DFT results

At the hybrid DFT (HSE06) level, an N vacancy near the interface of amorphous Al2O3 on amorphous Si3N4 (5.2 Å into the amorphous Si3N4 from interface 2, at a site bonded to 3 Si) (remark: one site in one model; a metastable level; not converged with the cell's size; this method missed its lab check) shows a defect level (-2/-3) above EV of a-Si3N4 of 2.16 eV, a CTL (-2/-3) depth below the a-Si3N4 CBM of 2.28 eV, a defect level (-2/-3) above EV of a-Al2O3 of 4.28 eV and a CTL (-2/-3) depth below the a-Al2O3 CBM of 1.15 eV.
At the TASK level, a missing O atom with added Cl near the SiO2/Si3N4 interface (0.2 Å from interface 1 on the amorphous Si3N4 side) (remark: one site in one model; a metastable level in HSE06; the defect moves or rebonds away from this site; the same calculation in HSE06 missed its lab check) shows a defect level (0/-1) above EV of a-Si3N4 of 0.84 eV.